r2SCAN on HSE06 geometries gives Ca on Al's site next to S on N's site in wurtzite AlN (P63mc) (charge +1, spin 1/2, about Cs symmetry, nucleus: Al with 4 N at 1.86 to 1.90 Å, 1.9 Å from the atom with the most spin, mean of 2 alike) (remark: the sign means little, as η is near 1) a ²⁷Al quadrupolar coupling constant of 5.00 MHz.

HSE06 predicts that Cl on O's site next to Ga on Al's site in α-Al2O3 (R-3c) (charge +2, spin 1/2, about C1 symmetry, nucleus: Al with 6 O at 1.81 to 2.02 Å, 1.86 Å from the atom with the most spin) (remark: the sign means little, as η is near 1) has a ²⁷Al quadrupolar coupling constant of -3.24 MHz and an EFG asymmetry parameter η of 0.92.